First-principles data

According to r2SCAN+U, MnCsO2 (P41212) has a net spin moment of 1.00 μ_B/atom.
According to r2SCAN+D3, rubidium hydroxide (Cmc21) has a D_calc of 3.70 g/cc and an energy relative to competing phases of -196 meV per atom. When RbOH (P21/m) is measured, the density is 3.203 g/cm³ (284 K).
At the an optimally tuned hybrid with spin-orbit coupling level, Zn2SiS4 (Pmn21) shows a calculated electronic band gap of 4.98 eV.
At the r²SCAN level, SrBaLi2H6 (Fm-3m) shows a net spin moment of 0.00 μ_B/atom.
According to r²SCAN, Ti2CaO5 (P-1) has a ΔH_f of -3.26 eV/atom.
At the GGA-PBE level, CrNiCsF6 (Imma) shows a calculated electronic band gap of 1.18 eV.
At the r2SCAN+U level, Mo2HgF6 (Fm-3m) shows a net spin moment of 0.00 μ_B/atom.
At the r²SCAN level, Ni2ScB2 (I4/mmm) shows a D_calc of 6.05 g/cc, a cohesion energy of 5.75 eV/atom and a total density of states (TDOS) at E_F of 0.601 per eV per atom.
According to r2SCAN+rVV10, YLuCl6 (C2) has a V/N of 29.1 A^3/atom.
According to r²SCAN, W2LuB4 (Immm) has a net spin moment of 0.00 μ_B/atom.
According to r2SCAN+rVV10, Mn2I3Br (P3m1) has a V/N of 31.7 A^3/atom.
According to r²SCAN, Co2Ni3MgO8 (R-3m) has a largest atomic magnetic moment of 2.73 μB, a net magnetization of 0.34 T and a spin polarization ratio at the Fermi energy (absolute value) of 100 %.
At the HSEsol level, WI2Cl4 (P-1) shows a calculated electronic band gap of 0.72 eV.
According to HSE06+D3, antimony triiodide (P63/mmc) has a net spin moment of 0.00 μ_B/atom.
At the PBE+U level, TlFeCrF6 (I-4m2) shows a ΔH_f of -2.67 eV/atom.
According to HSE, KSbSe2 (C2/c) has a calculated electronic band gap of 1.70 eV.